First-principles data

At the rev-vdW-DF2 level, the transition state of oxygen in-diffusion at the (111) surface of iridium (O overlayer of 15.5 nm⁻² (9/cell), least-bound adatom between its lowest-energy sites at depth ≤ 2.15 Å and at 2.15–4.3 Å, the rest remaining on the surface) (remark: the saddle leads to a state with a displaced host atom) shows a largest displacement of a host atom (in the cell, from all its O atoms together) of 1.69 Å and a strain energy of the host lattice (in the cell, from all its O atoms together) of 7.13 eV.

At the rev-vdW-DF2 level, subsurface nitrogen occupying an interstitial position in Al-terminated Al3Ti(110) (1.4 N/nm², most stable site at depth ≤ 2.15 Å) shows a largest displacement of a host atom of 0.17 Å and a strain energy of the host lattice of 0.17 eV.